Crystal & Symmetry & Case & Theory & Cell volume per atom [A^3/atom] \\
\hline
GaInTa4 & C2/m, No. 12 & - & r2SCAN & 18.1 \\
As2MgSn & Cm, No. 8 & - & PET-MAD-S 1.6 (machine-learned potential) & 27.9 \\
Ag2CaSi2 & I4/mmm, No. 139 & (100) plane strained biaxially by +1.2% & r²SCAN+rVV10 & 19.1 \\
Ga4MnRh2 & P4/mmm, No. 123 & - & PBEsol & 14.4 \\
Nb2V9 & C2/m, No. 12 & under 9 GPa pressure & PET-MAD-S 1.6 (machine-learned potential) & 13.5 \\
Hg4S7SeZn4 & P3m1, No. 156 & - & r²SCAN+rVV10 & 22.8 \\
Se4WZn & P2/c, No. 13 & - & PBEsol & 21.9 \\
CInW2 & P6_3/mmc, No. 194 & - & PET-OMat-S (machine-learned potential) & 14.9 \\